DFT results

| Crystal | Symmetry | Case | Method | Remark | E_form [eV] |
|---|---|---|---|---|---|
| ZrCd | P4/nmm | neutral Cd vacancy, 36-atom cell, Cd-rich | r²SCAN | - | 1.30 |
| Ge4 Ir3 La2 Rh1 | P-4m2, tetragonal | neutral H at an interstitial site, 30-atom cell, from the pure elements | PET-OMat-S (machine-learned potential) | - | 0.29 |
| Pd1 Pt1 Zr6 | Pm-3, cubic | neutral Zr antisite on the Pt site, 32-atom cell, from the pure elements | MS0 | doubtful: it includes the strain energy of another functional's geometry | 3.30 |
| N4 Ta1 W3 | Pmm2, orthorhombic | neutral H at an interstitial site, 32-atom cell, from the pure elements | PET-OMat-S (machine-learned potential) | - | 1.51 |
| Al3 As1 In1 P3 | Cm, monoclinic | neutral P antisite on the Al site (site 3 of 3), 48-atom cell, from the pure elements | GGA-PBEsol | - | 2.72 |
| Cd1 Se3 Zn2 | I-4m2, tetragonal | neutral vacant Se site (next to 2 Cd and 2 Zn), 30-atom cell, from the pure elements | HSE | - | 2.91 |
| La1 Ni8 Y3 | Cm, monoclinic | neutral vacant Ni site (site 3 of 4), 36-atom cell, from the pure elements | r²SCAN | - | 1.86 |
| YNi4In | F-43m | neutral Y-on-In antisite, 24-atom cell, from the pure elements | r2SCAN+SOC | - | -0.08 |
| Ba2 O6 Ru1 Sc1 | Fm-3m, cubic | neutral vacant O site, 30-atom cell, from the pure elements | r²SCAN | not the ground state | 4.05 |
| ZrS2 | C2/m | neutral Zr vacancy (site 1 of 2), 36-atom cell, S-rich | LDA | doubtful: it includes the strain energy of another functional's geometry | 2.60 |
| Nb1 Se6 Te2 W3 | P3m1, trigonal | neutral Nb antisite on the Te site (site 1 of 2), 36-atom cell, from the pure elements | rVV10 | - | 2.51 |
| Hf1 N2 Nb1 | P-6m2, hexagonal | neutral C at an interstitial site, 48-atom cell, from the pure elements | GGA-PBEsol | - | 4.91 |
| Mo1 Nb1 S1 Se3 | Pmm2, orthorhombic | neutral vacant Nb site (next to 6 Se), 24-atom cell, from the pure elements | LDA | doubtful: it includes the strain energy of another functional's geometry | 5.00 |
| Ca4 Hf1 N8 Nb3 | R-3m, rhombohedral | neutral C at an interstitial site, 32-atom cell, from the pure elements | r²SCAN | - | 3.89 |
| S4 Se4 Sn3 W1 | R3m, rhombohedral | neutral vacant Sn site, 48-atom cell, from the pure elements | rev-vdW-DF2 | doubtful: it includes the strain energy of another functional's geometry | 2.42 |
| Sc3Cu4Sn2 | P31m | neutral Cu vacancy (6-fold site), 27-atom cell, from the pure elements | r²SCAN | - | 1.49 |
| Br2 H1 K1 | P63/mmc, hexagonal | neutral vacant H site, 32-atom cell, from the pure elements | PET-OMat-S+D3(BJ) (machine-learned potential) | - | 1.01 |
| Cu1 Ni1 | P63/mmc, hexagonal | neutral vacant Cu site, 36-atom cell, Cu-rich | GGA-PBEsol | - | 1.43 |
| Mo2SSe2Te | P3m1 | neutral S vacancy, 24-atom cell, from the pure elements | rSCAN | doubtful: it includes the strain energy of another functional's geometry | 3.49 |
| Ca2 Cu1 Ga4 Ni3 | P-4m2, tetragonal | neutral vacant Ni site (4-fold site), 30-atom cell, from the pure elements | HSE | doubtful: it includes the strain energy of another functional's geometry | 0.68 |
| Ta3Mn | Pm-3n | neutral Mn-on-Ta antisite, 32-atom cell, Mn-rich | r²SCAN | - | 0.78 |
| Cl6 Li2 Rb1 Y1 | R-3, rhombohedral | neutral vacant Cl site, 40-atom cell, from the pure elements | r2SCAN+D3(BJ)-ATM | doubtful: it includes the strain energy of another functional's geometry | 4.93 |
| CaMn4Al8 | I4/mmm | neutral Mn vacancy, 26-atom cell, from the pure elements | HSE | doubtful: it includes the strain energy of another functional's geometry | -6.90 |
| ZnGa2SnN4 | I-4 | neutral Sn-on-Ga antisite (site 1 of 2), 40-atom cell, from the pure elements | LDA | doubtful: it includes the strain energy of another functional's geometry | 2.34 |
| Al4 Ga3 N7 | C2/m, monoclinic | neutral vacant Al site (site 1 of 2), 42-atom cell, from the pure elements | HSE | doubtful: it includes the strain energy of another functional's geometry | 8.86 |
| Mg2 Sn2 Sr1 | P4/nmm, tetragonal | neutral Sn antisite on the Mg site (5-fold site), 30-atom cell, from the pure elements | r²SCAN | - | 0.91 |
| Ga1 In1 N2 | Cc, monoclinic | neutral In antisite on the Ga site (site 1 of 2), 32-atom cell, from the pure elements | HSE | doubtful: it includes the strain energy of another functional's geometry | 1.22 |
| CsMnCl3 | Pm-3m | neutral H interstitial, 30-atom cell, from the pure elements | LDA | doubtful: it includes the strain energy of another functional's geometry | 1.21 |
| Al3AsSb2 | I-4m2 | neutral Sb-on-Al antisite (next to 2 As and 2 Sb), 54-atom cell, from the pure elements | mBEEF | doubtful: it includes the strain energy of another functional's geometry | 2.14 |
| Ag1 Al2 Mn1 | P4/mmm, tetragonal | neutral Mn antisite on the Ag site, 32-atom cell, from the pure elements | r2SCAN+rVV10 | - | -0.09 |
| Ag1 Zn1 Zr4 | P4/mmm, tetragonal | neutral vacant Zr site (13-fold site), 24-atom cell, from the pure elements | r2SCAN+D3(BJ)-ATM+SOC | doubtful: it includes the strain energy of another functional's geometry | 2.74 |
| Ag2 In6 Sn1 | Cm, monoclinic | neutral Sn antisite on the In site (site 6 of 6), 27-atom cell, from the pure elements | r²SCAN | - | 0.25 |